Simulation summary

With DD-RSH-CAM, we obtain for interstitial Zn in 2H-MoS2 [P63/mmc] (remark: a further charge may be stable; a lower state may be missing; this method missed its lab check) a most positive stable charge of 2 e and a lowest stable net charge of 0.00 e. Calculations on the Mo monomer on Co(0001) with a quarter of the first-layer atoms replaced by Zn with r2SCAN+rVV10 (remark: this method missed its lab check on metal adatoms; the added element's arrangement is assumed) yield an Ead, free-atom reference (negative for exothermic adsorption) of -3.119 eV. Calculations on Co single atom + 21.8° 5/7 tilt GB (B-B bonds) in free-standing h-BN monolayer with r2SCAN+rVV10 (remark: this method missed its lab check) yield a binding energy at the most stable site, relative to the free atom (positive = bound) of 1.37 eV, an energy of the transition state for crossing the sheet, with the free atom as zero of 0.31 eV, a most favorable site energy measured from bulk cobalt of 3.52 eV, an energy relative to bulk Co at the transition state for passing through of 5.21 eV, an energy at the global minimum site vs. adatom on the pristine sheet of -0.62 eV and an energy difference between the penetration transition state and an adatom on the pristine sheet, positive if the transition state is higher of 1.07 eV. Calculations on GaN (wurtzite), Sc content 50% of cation sites ((0001) film at -1% biaxial strain, one quasi-random Ga24Sc24N48 cell, single domain) with r2SCAN (remark: the same calculation in r2SCAN+rVV10 missed its lab check) yield a d33,f along the film normal of 11.20 pm/V. Calculations on the reaction TaBr5* + SiH3* → TaBr4* + SiH3Br* on Si-terminated TaSi2(10-12) with rev-vdW-DF2 (remark: this method missed its lab check; a lower path, on which other bonds change too, may exist; the barrier may be far too high, as the path may not begin at the reactant's lowest pose; only an estimate, as no saddle converged) yield an Ea relative to separately adsorbed reactants of 1.54 eV. Calculations on an intermediate of the gas-phase ligand exchange Ru(C2H5)Cp(CO)2 + AlH3 → RuH(C2H5)(CO)2 + AlH2Cp (singlet, with both the old and the new bonds) with PW6B95-D3(BJ)//ωB97X-D3(BJ) (remark: not checked against measurements) yield a relative enthalpy at 298 K (vs. separated reactants) of -70.6 kJ/mol. Calculations on a regular C-C bond with added O near the interface of SiO2 on the polar faces of 4H-SiC (model 4) (1.1 Å into the 4H-SiC from interface 1, the Si face, (0001), of 4H-SiC against SiO2) with r2SCAN (remark: one site in one model; the defect moves or rebonds away from this site; not checked against measurements) yield an oxygen binding energy (positive when bound, relative to the free atom) for a charge-conserving reaction at q = 0 of 4.42 eV, an O binding energy Eb (free-atom reference, positive if bound, EF at 4H-SiC midgap) of 4.42 eV and a binding energy with respect to free atomic oxygen for a Fermi level at the 4H-SiC conduction-band edge (positive means favourable) of 4.42 eV. With rev-vdW-DF2, we obtain for the CH3C(O)2CHC(CH2)O/Mo(111) adsorption system an adsorbate net charge from Bader charge analysis of -2.17 e, a Δφ on adsorption at 1.2 nm² per adsorbate of -0.14 eV and an ω_max of the adsorbate (harmonic) of 3077 1/cm. Calculations on cobalt disilicide (110) [Fm-3m, No. 225] (fluorite-type structure, 16.9 Å slab, relaxed in the 1×1 cell, cut between atomic planes 1.88 Å apart, with Co and Si outermost on both sides, for the Si atom 0.10 Å below the outermost atom) with r2SCAN yield an out-of-plane displacement Δz from the bulk site (positive outward) of -0.08 Å, an in-plane displacement from the bulk position of 0.01 Å, a Bader effective charge Q of 0.37 e and a nearest Si–Co separation of 2.259 Å. With harmonic transition-state theory on rev-vdW-DF2, we obtain for CH3CH* + O* -> CH3C* + OH* on Ru (10-11) (remark: this method missed its lab check on barriers) a log10 of the forward rate constant in s⁻¹ at 200 °C, per site at unit coverages of 4.4, a log10 of the forward rate constant in s⁻¹ at 300 °C, per site at unit coverages of 6.0, a log10 of the forward rate constant in s⁻¹ at 400 °C, per site at unit coverages of 7.2 and a log10 of the backward rate constant in site⁻¹ s⁻¹ at 300 °C and unit coverages of 2.8. With r2SCAN+rVV10, we obtain for isolated Ag atom on suspended pristine single-layer h-BN (where it lands, in a periodic sheet of 72 atoms) a highest occupied level relative to vacuum on the atom side of -4.52 eV and a LUMO energy relative to the vacuum level on the atom's side of -3.22 eV. Calculations on Hf(MeCp)2Me(OMe) adsorbed on bare α-MoO3(010) (coverage 0.77 per nm², intact) with r2SCAN+rVV10 (remark: electrons probably enter the slab's conduction band, so it's sensitive to the cell and method; at best metastable, as a reacted form is lower in r2SCAN+rVV10) yield a Q_Bader(adsorbate), net of 1.54 e and a vacuum level shift upon adsorption of -2.75 eV.